DFT results

[transition-state theory on r2SCAN+rVV10] amorphous WO3 with 4.1 OH per nm² (a model of tungsten's native oxide), carrying the product of O-H* + Ru(cymene)(chd) → O-Ru(chd)(cymene·H)*, reaction Ru(chd)(cymene·H)* + H2 → Ru(cymene·H)(H2)* + chd, 1.46 nm² supercell, gas pressure 10 Pa (remark: not checked against measurements; a higher saddle may lie on the way; a lower path may exist; an unconfirmed saddle; from a constrained structure, not a true saddle; one patch of a glass that a learned potential made; with estimated vibrations): log10(A / s⁻¹) for the reaction from the adsorbed state at 250 °C = 11.2, log10(k/s⁻¹) from the adsorbed state at 250 °C = -0.2
[transition-state theory on r2SCAN+rVV10] amorphous Si3N4 with 4.3 NH2 and 4.3 NH per nm², carrying the product of RuCpEt(CO)2 → RuC9H10O2* (with new covalent bonds), reaction Ru(C5H5)Et(CO)2* + H2 → RuH(C5H5)(CO)2* + C2H6, 1.16 nm² supercell, gas pressure 10 Pa (remark: not checked against measurements; a higher saddle may lie on the way; an approximate top, which may be no true saddle; its edge-sharing tetrahedra may be unusually reactive; one patch of a glass that a learned potential made; the adsorbed and transition states count from slightly different forms of the surface; the reference surface relaxed to a lower form; the slab has a lower form; with estimated vibrations): log10(A / s⁻¹) for the reaction from the adsorbed state at 250 °C = 10.5, log10(k/s⁻¹) from the adsorbed state at 250 °C = -7.3
[transition-state theory on r2SCAN+rVV10] bare molybdenum(110), reaction AlCl3 → AlCl2* + Cl* at a full inhibitor layer of butanethiol (bound by BuSH → C4H9S* + ½ H2; 5.9 per nm²), 1.54 nm² supercell, gas pressure 10 Pa (remark: not checked against measurements; from a constrained structure, not a true saddle; the inhibitors move aside, over an unknown barrier; the top may be a constrained point on the way into the layer; with estimated vibrations): log10(A / s⁻¹) for the reaction from the adsorbed state at 250 °C = 12.6, log10(k/s⁻¹) from the adsorbed state at 250 °C = -12.9
[transition-state theory on r2SCAN+rVV10] hydroxylated monoclinic HfO2(-111), with 2.3 terminal OH and 2.3 bridging OH per nm², reaction [C6H5N]H* + Hf(NMe2)4 → [C6H5N]Hf(NMe2)3* + HNMe2 (Hf(NMe2)4 = tetrakis(dimethylamido)hafnium) at a full inhibitor layer of aniline (bound by aniline + OH* → C6H6N* + H2O; 4.6 per nm²), less one molecule per cell,, 1.31 nm² cell, gas at 10 Pa (remark: not checked against measurements; from a constrained structure, not a true saddle; with estimated vibrations): log10(A / s⁻¹) for the reaction from the adsorbed state at 250 °C = 6.5, log10(k/s⁻¹) from the adsorbed state at 250 °C = -30.9
[transition-state theory on r2SCAN+rVV10] disordered RuO2 layer on Ru(0001), with 3.8 OH per nm² (a model of ruthenium's native oxide), reaction [C5H7O2]* + Ru(tmm)(CO)3 → [C5H7O2]Ru(tmm)(CO)2* + CO (Ru(tmm)(CO)3 = tricarbonyl(trimethylenemethane)ruthenium) at a full inhibitor layer of acetylacetone (enol) (bound by Hacac + OH* → C5H7O2* + H2O; 2.5 per nm²), 1.57 nm² cell, gas at 10 Pa (remark: not checked against measurements; one patch of a glass that a learned potential made; with estimated vibrations): log10(A / s⁻¹) for the reaction from the adsorbed state at 250 °C = 12.4, log10(k/s⁻¹) from the adsorbed state at 250 °C = -2.5
[transition-state theory on r2SCAN+rVV10] bare Ru(0001), reaction [C4H9O3Si]H* + Ru(EtCp)2 → [C4H9O3Si]Ru(EtCp)* + EtCpH (Ru(EtCp)2 = bis(ethylcyclopentadienyl)ruthenium) at a full inhibitor layer of butyltrihydroxysilane (bound by Si(nBu)(OH)3 → SiC4H11O3* + ½ H2; 5.1 per nm²), less one molecule per cell,, 1.57 nm² cell, gas at 10 Pa (remark: not checked against measurements; a higher saddle may lie on the way; the reference layer relaxed to a lower form; with estimated vibrations): log10(A / s⁻¹) for the reaction from the adsorbed state at 250 °C = 12.8
[transition-state theory on r2SCAN+rVV10] bare Ir(111), reaction RuCp2 → Ru(C5H5)* + C5H5* (RuCp2 = bis(cyclopentadienyl)ruthenium), 1.02 nm² cell, gas at 10 Pa (remark: this method missed its lab check on sticking probabilities; crowded by its periodic images; from a constrained structure, not a true saddle; the adsorbed molecule has a nearly broken bond; with estimated vibrations): log10(A / s⁻¹) for the reaction from the adsorbed state at 250 °C = 13.2, log10(k/s⁻¹) from the adsorbed state at 250 °C = -2.4
[transition-state theory on r2SCAN+rVV10] bare Cu(111), reaction Cu-[C4H11Si]* + HfCl4 → Cu-HfCl3* + [C4H11Si]Cl at a full inhibitor layer of butylsilane (bound by SiH3(nBu) → SiC4H11* + ½ H2; 6.1 per nm²), 1.48 nm² cell, gas at 10 Pa (remark: not checked against measurements; a surface atom is drawn up, over an unknown barrier; from a constrained structure, not a true saddle; with estimated vibrations): log10(A / s⁻¹) for the reaction from the adsorbed state at 250 °C = 12.7, log10(k/s⁻¹) from the adsorbed state at 250 °C = -51.6
[transition-state theory on r2SCAN+rVV10] pristine TiN(100), reaction Ru(cymene)(chd) → Ru(cymene)* + chd* (Ru(cymene)(chd) = (1,3-cyclohexadiene)(p-cymene)ruthenium) at a full inhibitor layer of aniline (bound by aniline → C6H6N* + ½ H2; 4.5 per nm²), 1.78 nm² supercell, gas pressure 10 Pa (remark: not checked against measurements; a surface atom is drawn up, over an unknown barrier; from a constrained structure, not a true saddle; with estimated vibrations): log10(A / s⁻¹) for the reaction from the adsorbed state at 250 °C = 12.6, log10(k/s⁻¹) from the adsorbed state at 250 °C = -45.6
[transition-state theory on r2SCAN+rVV10] alpha-cristobalite SiO2(101) with 4.9 surface OCH3 sites/nm², reaction RuO4 → RuO4* (with its Ru=O added across a bond of the surface's Si, which opens), 1.63 nm² supercell, gas pressure 10 Pa (remark: this method missed its lab check on sticking probabilities; with estimated vibrations): log10(A / s⁻¹) for the reaction from the adsorbed state at 250 °C = 11.0, log10(k/s⁻¹) from the adsorbed state at 250 °C = -6.3
[transition-state theory on r2SCAN+rVV10] bare Pt(111), reaction Hf(NMe2)4 → C8H23HfN4* + H* (by C-H scission; Hf(NMe2)4 = tetrakis(dimethylamido)hafnium) at a full inhibitor layer of butylphosphonic acid (bound by BuPO3H2 → PC4H10O3* + ½ H2; 4.8 per nm²), 1.67 nm² cell, gas at 10 Pa (remark: not checked against measurements; from a constrained structure, not a true saddle; its electronic state is in doubt; other bonds change too; with estimated vibrations): log10(A / s⁻¹) for the reaction from the adsorbed state at 250 °C = 13.1, log10(k/s⁻¹) from the adsorbed state at 250 °C = -44.8
[transition-state theory on r2SCAN+rVV10] bare rhodium(111), reaction Hf(NMe2)4 → Hf(NMe2)3* + NMe2* (Hf(NMe2)4 = tetrakis(dimethylamido)hafnium), 0.99 nm² supercell, gas pressure 10 Pa (remark: this method missed its lab check on sticking probabilities; crowded by its periodic images; r2SCAN+rVV10's magnetism here may be an artefact; with estimated vibrations): log10(A / s⁻¹) for the reaction from the adsorbed state at 250 °C = 13.0, log10(k/s⁻¹) from the adsorbed state at 250 °C = 5.5
[transition-state theory on r2SCAN+rVV10] bare W(110), reaction [C6H5N]H* + Mo(NMe2)4 → [C6H5N]Mo(NMe2)3* + HNMe2 (Mo(NMe2)4 = tetrakis(dimethylamido)molybdenum) at a full inhibitor layer of aniline (bound by aniline → C6H6N* + ½ H2; 2.7 per nm²), less one molecule per cell,, 1.48 nm² cell, gas at 10 Pa (remark: not checked against measurements; its electronic state is in doubt; with estimated vibrations): log10(A / s⁻¹) for the reaction from the adsorbed state at 250 °C = 8.6, log10(k/s⁻¹) from the adsorbed state at 250 °C = 0.0
[transition-state theory on r2SCAN+rVV10] clean tungsten-terminated WC(0001), reaction HfCp(NMe2)3 → Hf(C5H5)(NMe2)2* + NMe2* (HfCp(NMe2)3 = (cyclopentadienyl)tris(dimethylamido)hafnium), 0.88 nm² supercell, gas pressure 10 Pa (remark: this method missed its lab check on sticking probabilities; crowded by its periodic images; with estimated vibrations): log10(A / s⁻¹) for the reaction from the adsorbed state at 250 °C = 13.0, log10(k/s⁻¹) from the adsorbed state at 250 °C = 5.2
[transition-state theory on r2SCAN+rVV10] pristine NiAl(110), reaction Hf(MeCp)2Me(OMe) → Hf(MeCp)2(OMe)* + Me* (Hf(MeCp)2Me(OMe) = methoxo(methyl)bis(methylcyclopentadienyl)hafnium), 0.92 nm² supercell, gas pressure 10 Pa (remark: this method missed its lab check on sticking probabilities; with estimated vibrations): log10(A / s⁻¹) for the reaction from the adsorbed state at 250 °C = 12.8, log10(k/s⁻¹) from the adsorbed state at 250 °C = 1.5
[transition-state theory on r2SCAN+rVV10] Cu2O(100) with 5.6 bridging OH per nm² (a model of copper's native oxide), reaction HfCl4 → HfCl4* (between the inhibitors) at a full inhibitor layer of 3-hexyne (bound by hexyne + H* → C6H11*; 2.8 per nm²), 1.43 nm² cell, gas at 10 Pa (remark: not checked against measurements; a lower path may exist; from a constrained structure, not a true saddle; the top may be a constrained point on the way into the layer; with estimated vibrations): log10(A / s⁻¹) for the reaction from the adsorbed state at 250 °C = 13.8, log10(k/s⁻¹) from the adsorbed state at 250 °C = -1.2
[transition-state theory on r2SCAN+rVV10] distorted cubic TaN(100), bare, reaction Mo(cht)(CO)3 → Mo(cht)(CO)2* + CO* (Mo(cht)(CO)3 = tricarbonyl(cycloheptatriene)molybdenum), 1.54 nm² supercell, gas pressure 10 Pa (remark: this method missed its lab check on sticking probabilities; a structure isn't fully relaxed; its electronic state is in doubt; the adsorbed molecule has a nearly broken bond; the ideal slab's distortion is peculiar to this cell; with estimated vibrations): log10(A / s⁻¹) for the reaction from the adsorbed state at 250 °C = 13.4, log10(k/s⁻¹) from the adsorbed state at 250 °C = -2.3
[transition-state theory on r2SCAN+rVV10] Si(100)-(2×1) with one Si–NH2 and one Si–H per dimer and all Si–NH2 sites along the same edge of the row, reaction N-H* + Ru(dmbd)(CO)3 → N-Ru(CO)3(dmbd·H)* (Ru(dmbd)(CO)3 = tricarbonyl(2,3-dimethylbutadiene)ruthenium), 1.18 nm² supercell, gas pressure 10 Pa (remark: this method missed its lab check on sticking probabilities; a lower path may exist; with estimated vibrations): log10(A / s⁻¹) for the reaction from the adsorbed state at 250 °C = 12.4, log10(k/s⁻¹) from the adsorbed state at 250 °C = -3.2
[transition-state theory on r2SCAN+rVV10] bare tantalum(110), reaction Hf(NMe2)4 → HfC6H18N3* + C2H5N* + H* (in which further bonds part too; Hf(NMe2)4 = tetrakis(dimethylamido)hafnium), 1.23 nm² supercell, gas pressure 10 Pa (remark: this method missed its lab check on sticking probabilities; with estimated vibrations): log10(A / s⁻¹) for the reaction from the adsorbed state at 250 °C = 12.4, log10(k/s⁻¹) from the adsorbed state at 250 °C = 8.2
[transition-state theory on r2SCAN+rVV10] amorphous Ta2O5 with 4.7 OH per nm², reaction O-H* + MoCl5 → O-MoCl4* + HCl, 1.27 nm² cell, gas at 10 Pa (remark: this method missed its lab check on sticking probabilities; a higher saddle may lie on the way; includes a surface proton's move; one patch of a glass that a learned potential made; other bonds change too; the slab has a lower form; with estimated vibrations): log10(A / s⁻¹) for the reaction from the adsorbed state at 250 °C = 13.6